We ran DFT-HSE06 on Mg on C's site in C (Fd-3m) (charge +1, spin 3/2, about Td symmetry, nucleus: C with 4 C at 1.52 to 1.55 Å, 2.31 Å from the atom with the most spin, mean of 12 alike) and found that its carbon-13 contact hyperfine coupling is 9.20 MHz, its ¹³C anisotropic hyperfine parameter b (A∥ = a + 2b) is 1.94 MHz, its atomic spin population (Voronoi partitioning) is 0.041 electrons, its net s-electron spin within the atom's projector augmented-wave sphere is 0.005 electrons and its atomic p spin population ρ_p (PAW sphere) is 0.028 electrons.
When a defect pair of a C vacancy defect and P on the Si site in 4H-SiC (4H polytype, charge 0, spin 1/2, on the quasi-cubic site of C and the quasi-cubic site of Si, about Cs symmetry, nucleus: C with 4 Si at 1.87 to 1.89 Å, 1.89 Å from the atom with the most spin, mean of 2 alike) is calculated with r2SCAN on HSE06 geometries (remark: in a test radical the isotropic part was over 25% off the all-electron value), the carbon-13 contact hyperfine coupling is 23.4 MHz and the ¹³C anisotropic hyperfine parameter b (A∥ = a + 2b) is 3.60 MHz.
When C on the O site in rock-salt MgO (charge +2, spin 1, about C2v symmetry, nucleus: C with 1 O at 1.39 Å and 4 Mg at 2.10 to 2.30 Å, part of the defect and with the most spin) is calculated with DD-PBE0 on HSE06 geometries (remark: this charge is never the stable one), the carbon-13 contact hyperfine coupling is 57.0 MHz, the ¹³C anisotropic hyperfine parameter b (A∥ = a + 2b) is -36.8 MHz and the atomic spin population (Voronoi partitioning) is 1.348 electrons.
We ran r2SCAN on HSE06 geometries on the C interstitial in m-ZrO2 (charge +1, spin 1/2, about C1 symmetry, nucleus: C with 2 O at 1.40 Å and 2 Zr at 2.34 to 2.39 Å, part of the defect and with the most spin) (remark: this charge is never the stable one; in a test radical the isotropic part was over 25% off the all-electron value) and found that its carbon-13 contact hyperfine coupling is 174 MHz and its ¹³C anisotropic hyperfine parameter b (A∥ = a + 2b) is 64.0 MHz.